DFT results

DFT-PBEsol gives monoclinic Zn3Cd5S8 [Cm] a volume of 22.6 Å³/atom. PET-OMat-S (machine-learned potential) predicts that monoclinic Tl2ZrBr6 [C2/m] has a volume of 36.7 Å³/atom.